Simulation summary

At the r2SCAN meta-GGA level, Na3BaGe3 [C2/m] shows a bulk modulus of 23 GPa.
At the r2SCAN meta-GGA level, La2C2Te [C2/c] (remark: without scattering by electrons; metallic, and in good metals electrons carry most of the heat; the lattice part leaves out scattering by electrons, so may be too high) shows a lattice thermal conductivity along a at 300 K by the Boltzmann equation in r2SCAN of 4.53 W/(m K), a lattice thermal conductivity along b at 300 K by the Boltzmann equation in r2SCAN of 2.50 W/(m K), a lattice thermal conductivity along c at 300 K by the Boltzmann equation in r2SCAN of 2.82 W/(m K), a mean lattice thermal conductivity with one isotope of each element at 300 K by the Boltzmann equation in r2SCAN of 3.34 W/(m K) and a lattice thermal conductivity in its best direction at 300 K by the Boltzmann equation in r2SCAN of 4.56 W/(m K).
At the vdW-DF3-opt2 level, Sc3Te4 [R3m] shows an energy of formation of -1.20 eV per atom.
According to r2SCAN+U, with HSE06's ε∞, RbCr3O8 [C2/m] has a static permittivity of 7.0.
At the G0W0 from r2SCAN level, Ag2Au2In [C2/c] shows a lifetime of electrons at 2 eV by G0W0 of 16.7 fs, an inelastic mean free path of electrons at 2 eV by G0W0 of 19.4 nm, an inelastic mean free path of electrons at 5 eV by G0W0 of 4.02 nm, a lifetime of holes at 2 eV by G0W0 of 16.6 fs and an inelastic mean free path of holes at 2 eV by G0W0 of 15.3 nm.
According to r2SCANh, Er2Be2GeO7 [P-421m] has an electronic permittivity of 3.41, a lowest optical vibration at Γ of 87 cm⁻¹ and a highest vibration at Γ, with the longitudinal shift of 1044 cm⁻¹.
At the r2SCAN meta-GGA level, Cu2CdSnSeS3 [Cm] shows a density of 5.04 g/cm³, an energy above competing phases of 17 meV/atom and a cohesive energy of 3.44 eV/atom.
At the r2SCAN meta-GGA level, Pr2Cd5 [Ibam] shows a shear modulus of 22 GPa and a Young's modulus of 58 GPa.
At the DFT (PBEsol) level, Heusler HoCu2In shows a shear modulus of 46 GPa and a Young's modulus of 120 GPa.
At the r2SCAN meta-GGA level, TiIr3Al2 [P-3m1] (remark: the magnetic order is undecided) shows a largest atomic moment of 0.29 μB, a magnetisation of 0.13 T, a size of the spin polarisation at Fermi level of 70 % and a lead of parallel spins over the best other order of 3 meV per magnetic atom.
According to the Boltzmann equation for a metal (r2SCAN, scaled by Ziman's formula, with PBEsol's spin-orbit correction), Pa3Al [I4/mmm] has a phonon-limited resistivity at 77 K by Ziman's formula in r2SCAN, with any correction for spin-orbit coupling of 5.51 μΩ cm.
At the HSE06 hybrid DFT level, ordered Ga0.75Al0.25N [Pm] shows a density-of-states mass of the holes in HSE06 of 1.77 mₑ, a complexity factor of the holes in HSE06 of 1.4, a hole mass in HSE06, in the lightest direction of 1.00 mₑ, a hole mass in HSE06, in the heaviest direction of 2.05 mₑ, a least vertical distance from the holes' band to the next, near its edge, in HSE06 of 0.00 eV and an assured complexity factor of the holes in HSE06 of 1.4.
According to r2SCAN+rVV10, from the Fermi surface, Bi4InTe7 [P-3m1] has a mean plasma frequency of 1.12 eV.
At the r2SCAN+rVV10 level, LiTl4F5 [I4/m] shows a net moment of 0.00 μB per atom.
At the r2SCAN meta-GGA level, the (101) surface of CaCu4P3 [P4/mmm] shows a surface energy of 0.83 J/m².
According to r2SCAN meta-GGA, the KLiS (0 0 1) surface [P4/nmm] has an ionization potential of 2.81 eV.
At the r2SCAN+rVV10, Reuss's bound at 300 K level, CaGeSe2 [Pm] shows a Reuss bulk modulus at 300 K by r2SCAN with dispersion forces of 41.5 GPa.
At the r2SCAN meta-GGA level, Mn3SnH [Pm-3m] shows a bulk modulus of 87 GPa.
According to HSE06 hybrid DFT, monoclinic wolframite scandium niobate has a static permittivity of 24.1.
At the r2SCAN+U level, the orthorhombic bismuth chromite (1 0 0) surface shows a surface energy of 1.17 J/m².
According to r2SCAN+rVV10, the HgZn2Se3 (2 2 -1) surface [Cc] has a surface energy of 0.56 J/m².
At the PBEsol, with independent particles level, Ti7Sn3H2 [Cmmm] (gap: HSE06, wavelength: 193, period: 100, width: 30, height: 150) shows a film's refractive index n at 193 nm of 1.75 and a film's extinction coefficient k at 193 nm of 2.22.
At the r2SCAN+U level, Zn2CoV2O8 [Cmce] shows a shear modulus of 56 GPa and a Young's modulus of 146 GPa.
At the Meep, on r2SCAN level, Sc2Cu5Al5 [Pmmm] shows a wire-grid extinction ratio at 365 nm of 33.2 dB and a wire-grid transmittance at 365 nm of 66 %.
According to r2SCAN0, ordered Sr0.8Ca0.2O [C2/m] has a static permittivity of 15.6.
At the r2SCAN, without spin-orbit coupling, over all directions level, monoclinic gallium oxide shows a mean electron mass of 0.27 electron masses. When it is measured, the electron mass is 0.28 m_e (β).
According to r2SCAN+U, perovskite MnVO3 has a shear modulus of 97 GPa and a Young's modulus of 250 GPa.
At the r2SCAN meta-GGA level, lithium orthoantimonate (Li3SbO4) [P2/c] shows a highest vibration at Γ, without the longitudinal shift of 722 cm⁻¹, a strongest Raman line between 700 and 1400 cm⁻¹ of 722 cm⁻¹, a scattering efficiency of the strongest Raman line between 700 and 1400 cm⁻¹ of 154.8 10⁻⁹ per cm and steradian, a share of the strongest Raman line between 700 and 1400 cm⁻¹ in the spectrum's area of 40 % and a scattering efficiency of all the Raman lines between 700 and 1400 cm⁻¹, longitudinal ones aside of 154.8 10⁻⁹ per cm and steradian.
According to HSE06 hybrid DFT, Ge(TeO3)2 [P21/c] has a theoretical band gap of 5.38 eV.
At the r2SCAN+U level, Ga2VO4 [P4_122] shows an energy of formation of -2.19 eV per atom.
According to r2SCAN meta-GGA, the (001) surface of MgV2Mo2S8 [Imm2] has a surface energy of 0.41 J/m².
At the r2SCAN meta-GGA level, Sr2Ir2Ge [Immm] shows a spin polarisation of the current, negative for the minority spin of 0.00 %, a lowest plasma frequency of any direction of 1.88 eV, a highest plasma frequency of any direction of 5.13 eV, a resistivity times mean free path of 15.6 10⁻¹⁶ Ω m², a resistivity times mean free path, along the best axis of 10.4 10⁻¹⁶ Ω m² and a resistivity times mean free path, along the worst axis of 58.5 10⁻¹⁶ Ω m².